Computed values

trigonal Sn3ZrS7Se in No. 156
functional: optB88-vdW
E_f: -0.80 eV/atom

monoclinic Ga3InAs2SbP in No. 6
functional: SG4
E_f: -0.15 eV/atom

In2Al2PSb2As in C2
functional: PET-OMAD-S (machine-learned potential)
E_f: -0.20 eV/atom

ScPd5Al4 in P4/mmm
functional: LDA
E_f: -0.92 eV/atom

orthorhombic BaSr3S4 in No. 65
functional: MACE-MPA-0 (machine-learned potential)
E_f: -2.12 eV/atom

tetragonal GaCd2LiTe4 in No. 121
functional: SCAN+rVV10
E_f: -0.55 eV/atom

Mg2SiGeO6 in C2/m
functional: PBEsol
E_f: -2.39 eV/atom

rhombohedral InAg2NaCl6 in No. 146
functional: r2SCAN+D3(BJ)
E_f: -1.27 eV/atom

monoclinic Mo10TiTa in No. 12
functional: MACE-MPA-0 (machine-learned potential)
E_f: -0.10 eV/atom

orthorhombic InB3P2As2 in No. 38
functional: RPA@r2SCAN
remark: doubtful: it includes the strain energy of another functional's geometry
E_f: 0.10 eV/atom

Ti2RhPtAl2 in P-6m2
functional: HSE06
E_f: -0.97 eV/atom

monoclinic In2CaS3O in No. 8
functional: r²SCAN
E_f: -1.44 eV/atom